DFT results

formula	space group	system	method	remark	substitution energy [eV]
C2Mo3N2Ta	No. 187	Cl_{C}, 1 in 8	SCAN+rVV10	doubtful: it includes the strain energy of another functional's geometry	1.88
C54 Al2Ru	-	Ti_{Ru}, 1 in 8	SevenNet-0 (machine-learned potential)	-	1.37
TiSn3S8	P-3m1	Se substituting for S (site 3 of 4), 1 in 24	r2SCAN+D3(BJ)	-	0.30
4Hb-Se2Ta	-	Sb_{Se} (site 2 of 2), 1 in 32	rVV10	doubtful: the cells may differ in a second way, such as a distortion that only some of them made, so their differences needn't come from the stated change	2.00
AgCu2GaS4	No. 121	Si_{Ga}, 1 in 4	r2SCAN+SOC	doubtful: it includes the strain energy of another functional's geometry	-0.36
CsSbSn	No. 156	Bi_{Sb}, 1 in 9	DFT-PBEsol	-	0.16
P3Pd6Y2	No. 157	Hf_{Y}, 1 in 6	PET-OMAD-S (machine-learned potential)	-	1.47
rocksalt ScSe	-	B_{Se}, 1 in 16	DFT (LDA)	doubtful: it includes the strain energy of another functional's geometry	1.79
ordered W0.2Mo0.8N	No. 187	C_{N} (site 3 of 3), 1 in 20	DFT (LDA)	doubtful: it includes the strain energy of another functional's geometry	0.85
BO2SeY	No. 36	S_{O} (next to 2 B), 1 in 12	DFT-r2SCAN	-	4.11
LiNbO3-type LiO3U	-	Pb_{Li}, 1 in 8	MACE-MPA-0 (machine-learned potential)	-	3.73
rocksalt BaO	No. 225	Zr_{Ba}, 1 in 16	DFT (LDA)	-	-0.37
ordered SnS0.75Se0.75Te0.5	No. 6	P_{S} (site 3 of 3), 1 in 6	r2SCAN+rVV10	-	1.36
L12 Pt3Sn	No. 221	Ag_{Sn}, 1 in 8	DFT-r2SCAN	-	1.49
Ag3Al5	No. 115	Cd_{Ag} (next to 4 Ag and 8 Al), 1 in 12	DFT-PBEsol	-	0.44
SiV6W	No. 200	Hf_{V}, 1 in 24	DFT-r2SCAN	-	1.02
ordered LiBa0.5Ca0.5P	No. 164	Rb_{Ba}, 1 in 4	DFT-PBEsol	-	2.19
Ag2O4Se	No. 70	Zn_{Ag}, 1 in 8	PET-OMAD-S (machine-learned potential)	-	-1.33
A15 Nb3Sn	Pm-3n	Sb substituting for Sn, 1 in 8	DFT-PBEsol	-	-0.47
MoS3TaTe	No. 10	In_{Mo}, 1 in 4	rVV10	-	3.02
Ti6N	P-31m	O substituting for N, 1 in 4	DFT-PBEsol	-	-1.82
KNaNb2O6	Pm	N substituting for O (site 1 of 6), 1 in 24	DFT-HSE06	doubtful: it includes the strain energy of another functional's geometry	5.30
Ba4AgIn	P4/mmm	Cd substituting for Ag, 1 in 4	DFT-PBEsol	-	-0.28
MoN2Ti	No. 194	Nb_{Mo}, 1 in 8	DFT-PBEsol	-	-1.35
B6PAs3Sb2	P3m1	Se substituting for As (site 1 of 3), 1 in 12	DFT-PBEsol	-	1.44
Hf3VS8	P2/m	Nb substituting for Hf (site 1 of 3), 1 in 6	rVV10	-	1.75
AlCu2Se2Te	No. 8	Cl_{Te}, 1 in 6	DFT (LDA)	doubtful: it includes the strain energy of another functional's geometry	-1.06
H3NO6Sr2	No. 189	Ba_{Sr}, 1 in 4	DFT-PBEsol	-	0.23
ordered HfSSe0.5Te0.5	No. 6	Nb_{Hf} (next to 2 S, 2 Se and 2 Te), 1 in 8	SevenNet-l3i5+D3(BJ) (machine-learned potential)	-	1.76
Al9Pd13	No. 164	Sn_{Al} (site 1 of 3), 1 in 18	DFT-HSE06	doubtful	0.82
Ir3V2Zn	No. 123	Al_{Zn}, 1 in 4	DFT-HSE06	-	-1.31
Ti3Pt2Zn	Pmma	Mg substituting for Ti (next to 6 Pt, 4 Ti and 2 Zn), 1 in 12	DFT-r2SCAN	-	0.68